Calculated properties

When the reaction SiHCl2* → SiHCl* + Cl* (decomposition of an adsorbed fragment; the group's Cl moves to a surface Si atom that is three or more bonds from its site, and its Si atom bonds to a surface Si atom that is two bonds from its site) at the two atoms of one dimer (Si-SiHCl2 and Si-H) on otherwise clean Si(001)-2×1 (2.36 nm² cell) is calculated with rev-vdW-DF2//r2SCAN+rVV10 (remark: r2SCAN+rVV10 missed its lab check on barriers; a state with two lone dangling bonds may have a lower, spin-polarized form), the energy barrier measured from the start of the path is 0.61 eV, the reverse activation barrier E_a(rev) is 0.95 eV and the overall activation energy, largest rise from any state to a later one is 0.61 eV.
We ran LAK with a full core hole on r2SCAN geometries on an O atom (neighbours Zn at 2.02 Å (which has 4 O), In at 2.04 Å (5 O), Zn at 2.11 Å (5 O), In at 2.12 Å (6 O)) in amorphous In-Ga-Zn oxide (In:Ga:Zn = 4:2:3) (defect-free, quenched sample 1, 1 eV broadening, energy scale calibrated to ZnO's measured peak) (remark: not checked against measurements; a learned potential made the glass) and found that its O K-edge absorption cross section at the 1st of 5 peaks is 0.70 Mb, its oxygen K-edge photoabsorption cross section at peak 2 of 5 is 0.62 Mb, its absolute height of the 3rd of 5 oxygen K-edge absorption peaks is 0.87 Mb, its O K-edge XAS intensity at the top of peak 4 of 5 (as a cross section) is 0.84 Mb and its O K-edge XAS intensity at the top of peak 5 of 5 (as a cross section) is 0.35 Mb.
When Ruddlesden-Popper Sr2TiO4 ((001) film clamped to the lattice of SrVO3, space group I4/mmm) is calculated with DD-PBE0 on r2SCAN+rVV10 geometries (remark: not checked against measurements), the computed E_g is 3.91 eV.
When a surface Ru atom (bonded to 6 Al and 4 Ru, and to F of the adsorbate; level with the adsorbate-free surface's top heavy atom) beside intact adsorbed WF6 on bare RuAl (110) substrate (at a coverage of 1.00/nm²) is calculated with PBEsol ΔSCF on r2SCAN+rVV10 geometries (remark: its lab check passed, but had no case like this; partly dissociated, with a bond stretched by over 18%; at best metastable, as a reacted form is lower), the Ru 3d5/2 chemical shift referenced to the substrate's own Ru 3d5/2 line is -0.02 eV.
When the recoil ejection of GeH from the surface of H-covered Si0.5Ge0.5(100)(2×1) (two H per dimer, one on each atom) (kick along the outward normal to the group GeH as a whole, which has 1 Ge-Ge and 2 Ge-Si bonds to the surface and whose Ge lies 1.46 Å below the highest atom, 1.22 nm² cell at 0 K) is calculated with HSE06 on r2SCAN geometries (remark: not checked against measurements), the single-point removal energy of neutral GeH with no geometry optimization is 6.33 eV.
When *CH2C(CH2)NH → *CH2C(CH2)N + *H on NiSi2(111) (Si-terminated) is calculated with harmonic transition-state theory on rev-vdW-DF2 (remark: this method missed its lab check on barriers), the log₁₀ of the forward rate constant k_f (s⁻¹) at 200 °C is 0.7, the log₁₀ of the forward rate constant k_f (s⁻¹) at 300 °C is 2.9, the log₁₀ of the forward rate constant k_f (s⁻¹) at 400 °C is 4.4 and the log10 of the backward rate constant in site⁻¹ s⁻¹ at 300 °C and unit coverages is 5.2.
When the band of the antisymmetric Ru-C stretch of CH bonded to two C and Ru (mixed with the skeletal bend at CH bonded to two C and Ru; one mode per cell) at the reacting site after the step O-H* + Ru(EtCp)(dmpd) → O-Ru(EtCp)* + Hdmpd (dmpd = 2,4-dimethylpentadienyl) on α-cristobalite SiO2(101) surface with 4.9 single silanol groups per nm² (simulation cell of 1.6 nm²) is calculated with r2SCAN+rVV10 (remark: not checked against measurements; the product may have lower forms), the IR band intensity per simulation cell (electric field along the surface normal) is 2.0 km/mol.
When the reaction Ni* + 2 Cl* + CH3OH(g) → Ni vacancy + NiCl(OCH3)(g) + HCl(g) at a top Ni atom (originally bonded to 5 Cl) on (10-14) NiCl2 surface (cell area 1.44 nm²) is calculated with HSE06-D3(BJ)//r2SCAN+rVV10 (remark: r2SCAN+rVV10 missed its lab check on which materials etch), the overall reaction energy per atom removed is 4.01 eV.
When single Na atom on suspended pristine single-layer 1H-MoS2, 2% biaxial tension applied is calculated with r2SCAN+rVV10 (remark: this method missed its lab check), the adsorption energy at the most stable site, relative to the isolated atom (positive = bound) is 1.83 eV, the penetration transition-state energy vs. free atom is 5.04 eV, the lowest-energy-site energy with respect to bulk sodium is -0.69 eV and the energy change on moving one Na atom from the bulk to the transition state for crossing the sheet is 6.17 eV.
When an O atom (bonded to 1 Ti at 1.93 Å and 2 Hf at 2.13 to 2.25 Å; 3.1 Å from the defect's centre; 2.1 Å into the monoclinic HfO2(010) from the electrode's outer plane) at O on N's site (in the electrode's outer plane) in a stack of m-HfO2(010) with TiN(001) top and bottom electrodes and 3.7 additional O atoms per nm² is calculated with LAK ΔSCF on r2SCAN geometries (remark: atoms' shifts narrowly missed their lab check; one small model of the interface; the shift's zero is unsure by a few tenths of an eV), the oxygen 1s core-electron binding energy relative to its average between 3 and 5.5 Å from the metal in defect-free monoclinic HfO2(010) is -0.49 eV.
We ran r2SCAN-D4//PBE0-D3(BJ) on the gas-phase reaction BH2(SMe) → BH + MeSH (remark: not checked against measurements; the program warned about an electronic state) and found that its enthalpy of reaction at 298 K is 479.6 kJ mol⁻¹.
We ran HSE06 hybrid DFT on H interstitial near the amorphous HfO2/amorphous SiO2 interface (site in a-HfO2 at 5.5 Å from interface no. 2, bound to 1 O in the +2 state and to 3 Hf in the -1 state) (remark: one site in one model; a metastable level; the H stays a proton, with its electrons on the stack's own atoms; this method missed its lab check; includes rebonding) and found that its optical (vertical) transition level ε_opt(-1→0) with respect to the valence band maximum of amorphous HfO2 is 0.10 eV, its E_relax after vertical transition (-1 → 0) is 2.62 eV and its mass-weighted displacement ΔQ between charge states 0 and -1 is 15.8 amu^½ Å.
We ran RPBE//rev-vdW-DF2 on HCOOH* → HCOO* + H* on Rh(111) precovered with 6.0 Cl/nm² (A = 1.01 nm²) (remark: the reactant is unbound in this method, so this means little) and found that its activation barrier relative to the adsorbed reactant is 0.65 eV.
When Si-N bond breaking by H2O (H3PO4-assisted, aqueous, Si3N4 cluster model Si(OH)3-N(SiH3)2) (3 extra explicit H2O, [etchant] = 1 M, associative pathway) is calculated with ωB97M-V/SMD//B3LYP-D4 (remark: this method missed its lab check), the electronic energy ΔE of the product complex referenced to the free reactants is -67.6 kJ mol⁻¹.
When the gas-phase ligand exchange WH2Cp2 + AlH3 → WH3Cp + AlH2Cp is calculated with PBE0-D3(BJ) on a saddle from the learned potential OrbMol-v2 (remark: not checked against measurements; DFT didn't confirm this saddle; strong spin-orbit coupling is left out), the relative electronic energy of the singlet TS for step 2 of 2 (separated reactants taken as zero) is 28.5 kJ mol⁻¹.
We ran HSE06 on r2SCAN geometries on an O atom (bonded to 1 Ga and 2 Zn at 1.91 to 1.97 Å) in low-density non-crystalline InGaZnO4 (mass density 5.53 g/cm³) (defect-free quenched configuration #2) (remark: such values missed their lab check; a learned potential made the glass) and found that its ¹⁷O QCC (C_Q) is -3.52 MHz.